SiHFBr2 → SiFBr2 + H (gas phase); PBE0-D3(BJ)//ωB97X-D3(BJ) (remark: not checked against measurements); bond dissociation energy (BDE) at 0 K: 3.67 eV
tetragonal YRu2Si2 in I4/mmm, tetragonal, r2SCAN structure; LAK + Boltzmann transport with a constant mean free path (remark: the same calculation in r2SCAN missed its lab check); ordinary R_H at 295 K (H ∥ a, low-field limit, negative if electron-like): 1.89 ×10⁻¹⁰ m³/C; R_H (ordinary, B → 0, B ∥ c, T = 295 K, negative if electron-like): 1.24 ×10⁻¹⁰ m³/C; direction-averaged ordinary low-field Hall coefficient R_H at 295 K (negative for electrons): 1.67 ×10⁻¹⁰ m³/C
the gas-phase ion-pair formation e⁻ + InH(OH)2 → InH(OH)⁺ + OH⁻ + e⁻; r2SCAN-D4//ωB97X-D3(BJ) (remark: not checked against measurements); 0 K thermochemical threshold energy: 9.19 eV
methylated amorphous SiO2 (a model of SiOCH), with 2.8 Si-CH3 and 1.4 OH per nm², reaction O-H* + Si(nPr)Cl3 → O-Si(nPr)Cl2* + HCl (Si(nPr)Cl3 = trichloro(propyl)silane), 1.45 nm² cell; optB88-vdW//r2SCAN+rVV10 (remark: r2SCAN+rVV10 missed its lab check on barriers; one patch of a glass that a learned potential made; the slab may have a lower form); activation energy from the adsorbed state: 1.16 eV; ΔE‡ relative to the separated reactants: 0.27 eV
Ge, substitutional Au atom, charge -1, no free-carrier scattering, 1e20 defects/cm³; HSE06 (partly with r2SCAN force constants) + T-matrix and Boltzmann transport (remark: the same calculation in r2SCAN missed its lab check on dopants that give free carriers; rough, as its electronic state depends on the k-points; the force constants are rough); ⟨τ_ph-def⁻¹⟩ at 0.5 THz: 0.51 ns⁻¹; ⟨τ_ph-def⁻¹⟩ at 1 THz: 23 ns⁻¹; ⟨τ_ph-def⁻¹⟩ at 1.5 THz: 270 ns⁻¹; ⟨τ_ph-def⁻¹⟩ at 2 THz: 130 ns⁻¹; ⟨τ_ph-def⁻¹⟩ at 3 THz: 82 ns⁻¹; ⟨τ_ph-def⁻¹⟩ at 4 THz: 32 ns⁻¹
vapor-phase Mo(CO)6 splitting into neutral Mo(CO)5 and CO fragments; PBE0-D3(BJ)//ωB97X-D3(BJ) (remark: not checked against measurements); bond dissociation energy (BDE) at 0 K: 1.74 eV
Mn substituting for Al at the (211) twin boundary in θ-CuAl2, 1.36 solute atoms per nm²; LDA (remark: may include another fault beside the boundary); m_Mn, magnetic moment of the Mn solute: 2.90 μ_B
zinc-blende Si0.5Ge0.5, interstitial Si, an ordered alloy, charge +1, spin 1/2, about C1 symmetry, nucleus: Ge with 3 Si at 2.37 to 2.44 Å and 1 Ge at 2.49 Å, 3.5 Å from the atom with the most spin; HSE (remark: this charge is never the stable one; sensitive to the k-mesh; the isotropic part lacks core polarization); isotropic component of the germanium-73 hyperfine tensor: -20.9 MHz; b(⁷³Ge) (hyperfine tensor with A∥ = a + 2b): -6.37 MHz
isolated slab with 6 metal-atom layers built from bulk P21/c ZrO2 in the (010) orientation, with 1 H2O taken up on each face per 27 Å² cell; r2SCAN+rVV10 (remark: not checked against measurements; sensitive to the arrangement of H); interlayer spacing between cation layers 1 and 2 (numbered from the surface with the higher vacuum level): 2.613 angstrom; interlayer spacing between cation layers 2 and 3 (numbered from the surface with the higher vacuum level): 2.625 angstrom; interlayer spacing between cation layers 3 and 4 (numbered from the surface with the higher vacuum level): 2.612 angstrom; interlayer spacing between cation layers 4 and 5 (numbered from the surface with the higher vacuum level): 2.623 angstrom; interlayer spacing between cation layers 5 and 6 (numbered from the surface with the higher vacuum level): 2.617 angstrom
hydroxylated (001) surface of anatase TiO2 with 4.7 terminal OH groups per nm², surface O atom (bonded to H and Ti, and to Zn of the adsorbate; donating an H bond to O; 0.1 Å below the adsorbate-free surface's top heavy atom) beside the adsorbed product of the step O-H* + ZnEt2 → O-ZnEt* + C2H6, coverage 0.78 per nm²; PBEsol ΔSCF on r2SCAN+rVV10 geometries (remark: its lab check passed, but had no case like this; the real surface's full reconstruction is left out; the product may have lower forms); binding energy E_b of the oxygen 1s level with respect to the vacuum level of the surface without adsorbates (calibrated to one measured line): 536.57 eV; ΔBE(O 1s) vs. the substrate peak: 0.88 eV
the gas-phase dissociative ionization e⁻ + PH2Br → PH2 + Br⁺ + 2 e⁻; B2GP-PLYP-D3(BJ)//ωB97X-D3(BJ) (remark: not checked against measurements); 0 K thermochemical threshold energy: 14.31 eV
interstitial O in a metal/insulator/metal stack of amorphous SiO2 between W(110) electrodes, with 1.8 more O per nm², 8.6 Å from the electrode's outer plane at interface 2, in the amorphous SiO2, 8.8×10¹³ per cm²; HSE (remark: one site in one model); charge state adopted at the electrode's Fermi energy: -1 e; number of electrons transferred from the defect to the electrode (Bader): -0.40; O–Si bond length, the shortest bond of the O atom: 1.57 angstrom; net Bader charge of the O atom: -1.62 e